Simulation summary

| Formula | Space group | System | Functional | Remark | Result |
|---|---|---|---|---|---|
| CaSnCl4 | C2/m | - | HSE06 | - | theoretical minimum vertical band gap 3.974 eV |
| RuO2 | P42/mnm | - | PBEsol+DMFT | - | largest long-lived d-shell local moment in the paramagnetic state 0.668 Bohr magnetons; largest instantaneous d-electron local moment 1.668 Bohr magnetons; ratio of the quasiparticle effective mass to the band mass 1.675 |
| Be3HgTe4 | P-43m | - | r2SCAN | - | formation energy per atom -0.34 eV/atom |
| Co3Cu5 | P4mm | - | rev-vdW-DF2 | - | net magnetic moment μ 0.59 μB per atom |
| Mg2Cu3Si | R-3m | - | HSE06 | - | theoretical band gap 0.00 eV |
| CrFe5Al4 | P4/mmm | +2.25% strain applied along the [001] axis | PBEsol | - | highest spin moment of any atom 0.708 Bohr magnetons; strain energy per atom 3.482 meV atom⁻¹; uniaxial stress (tension positive) 4.357 GPa |
| OsPt6Ni | P4/mmm | - | PBEsol | - | elastic tensor component C44 133.9 GPa; ν_H 0.337; longitudinal sound velocity v_l (polycrystalline) 4.618 km s⁻¹; aggregate shear-wave velocity V_S 2.291 km s⁻¹; θ_D^el 315.0 K |
| Ca2ZnIn2 | C2/m | - | SevenNet-l3i5 (machine-learned potential) | - | formation energy per atom -0.42 eV/atom |
| VRu7 | Fm-3m | - | MACE-MPA-0 (machine-learned potential) | - | Voigt–Reuss–Hill shear modulus 168.6 GPa; Hill Young's modulus E_H 425.7 GPa; elastic tensor component C11 460.7 GPa; elastic tensor component C12 217.7 GPa; elastic tensor component C44 210.0 GPa; ν_H 0.263 |
| GeSbTe3 | P21/m | +0.75% shear strain between [010] and [100] | r2SCAN+rVV10 | - | strain energy per atom 0.124 meV atom⁻¹; shear stress 0.129 GPa |
| Ga2S3 | I41md | -1% uniaxial strain along [001] | PET-OMat-S+D3(BJ) (machine-learned potential) | - | strain energy per atom 0.356 meV atom⁻¹; uniaxial stress (tension positive) -0.469 GPa |
| C8H32B6CrO2 | P21/c | - | r2SCAN+rVV10 | not the ground state; doubtful: the run may have ended in a false, metastable or unconverged electronic or spin state | net magnetic moment μ 0.04 μB per atom |